Calculated properties

According to r2SCAN shifted to the HSE06 gap, BaZn(CO₃)₂ (space group #148) has a refractive index at long wavelengths of 1.69, an electronic permittivity of 2.86, a refractive index at 589 nm of 1.71, a birefringence at long wavelengths of 0.168, a birefringence at 589 nm of 0.178 and a Abbe number of 61. At the r²SCAN level, V₂CuZn (space group #51) shows an absorption of a small sphere in water (400 to 700 nm) of 12 μm²/μm³ and an absorption of a small sphere in water (700 to 1350 nm) of 4.8 μm²/μm³. At the r2SCAN+rVV10 shifted to the HSE06 gap level, LiBiUS₄ (space group #74) shows a refractive index at long wavelengths of 2.41, an electronic permittivity of 5.82, a refractive index at 589 nm of 2.54, a birefringence at long wavelengths of 0.102, a birefringence at 589 nm of 0.160 and an onset of direct absorption at 1 per μm of 2.64 eV. At the r²SCAN level, Ta₂WRh (space group #123) shows a plasma frequency of 5.13 eV, a rms Fermi velocity of 4.95 ×10⁵ m/s, a resistivity times mean free path of 9.81 ×10⁻¹⁶ Ω m², a lowest plasma frequency of 4.97 eV, a highest plasma frequency of 5.45 eV and a resistivity times mean free path along best axis of 8.81 ×10⁻¹⁶ Ω m².